DFT results

When Li1 N1 Pd1 Sr2 [P4/mmm] is calculated with HSE, the lowest zone-centre optic mode frequency (negative when imaginary) is 53.26 cm-1.
We ran r2SCAN+D3(BJ) on Al2 In1 Te3 [C2/m] and found that its lowest zone-centre optic mode frequency (negative when imaginary) is 37.75 cm-1.
When W3Ta8Mo [Immm] (at 4 GPa) is calculated with r²SCAN, the lowest zone-centre optic mode frequency (negative when imaginary) is 104.3 cm-1.
When L21 FeCo$_{2}$Ge is calculated with HISS, the lowest zone-centre optic mode frequency (negative when imaginary) is 195.1 cm-1.
When Ca1 Ga1 Ir1 La1 [Amm2] is calculated with GGA-PBEsol, the lowest zone-centre optic mode frequency (negative when imaginary) is 84.95 cm-1, the electron-phonon interaction constant lambda is 0.402 and the 300 K electron mean free path is 4.535 nm.
We ran PET-OMAD-S (machine-learned potential) on As1 Ga7 P2 Sb4 [R3m] and found that its lowest zone-centre optic mode frequency (negative when imaginary) is 27.64 cm-1, its orientation-averaged phonon thermal conductivity at 300 K is 12.74 W/m·K, its κ$_{ph}$(300 K) perpendicular to the c axis is 13.64 W/m·K, its lattice thermal conductivity in the c direction at 300 K is 10.94 W/m·K and its directionally averaged lattice thermal conductivity at 300 K without isotope scattering is 12.94 W/m·K.
We ran HSE on Hf2 Pb1 [I4/mmm] and found that its lowest zone-centre optic mode frequency (negative when imaginary) is 120.2 cm-1.
When ordered Hf$_{0.5}$Zr$_{0.5}$Mn$_{2}$ [F-43m] (+1% uniaxial strain along [110]) is calculated with PET-OMat-S (machine-learned potential), the lowest zone-centre optic mode frequency (negative when imaginary) is 132.2 cm-1.
We ran MACE-MPA-0 (machine-learned potential) on MgAg2GeSSe3 [Cm] and found that its lowest zone-centre optic mode frequency (negative when imaginary) is 39.16 cm-1.
We ran GGA-PBEsol on ordered Ga$_{0.25}$Sc$_{0.25}$In$_{0.5}$N [Cm] (+2% biaxial strain in the (100) plane) and found that its lowest zone-centre optic mode frequency (negative when imaginary) is 56.72 cm-1.
We ran MACE-MPA-0 (machine-learned potential) on Ir2 Nb3 Ti3 [R32] and found that its lowest zone-centre optic mode frequency (negative when imaginary) is 71.73 cm-1.
We ran GGA-PBEsol on N1 Sc2 Sn1 [R-3m] and found that its lowest zone-centre optic mode frequency (negative when imaginary) is 98.18 cm-1, its ρ$_{ab}$ (phonon-limited, 300 K) is 9.818 μΩ cm, its ρ$_{ph}$(300 K) along c is 48.00 μΩ cm, its electron-phonon interaction constant lambda is 0.178 and its 300 K electron mean free path is 14.92 nm.
We ran PET-OMat-S (machine-learned potential) on In2Al3As5 [R3m] and found that its lowest zone-centre optic mode frequency (negative when imaginary) is 35.00 cm-1, its orientation-averaged phonon thermal conductivity at 300 K is 17.59 W/m·K, its κ$_{ph}$(300 K) perpendicular to the c axis is 20.96 W/m·K, its lattice thermal conductivity in the c direction at 300 K is 10.86 W/m·K and its directionally averaged lattice thermal conductivity at 300 K without isotope scattering is 17.61 W/m·K.
When L10 AuCu [P4/mmm] (+2% uniaxial strain along [100], other dimensions held) is calculated with PET-OMAD-S (machine-learned potential), the lowest zone-centre optic mode frequency (negative when imaginary) is 137.7 cm-1.
We ran HSE on MgTlO6Cl [P312] and found that its lowest zone-centre optic mode frequency (negative when imaginary) is 73.68 cm-1.
When ordered In$_{0.8}$Ga$_{0.2}$As$_{0.8}$Sb$_{0.2}$ [R3m] is calculated with r²SCAN, the lowest zone-centre optic mode frequency (negative when imaginary) is 31.61 cm-1.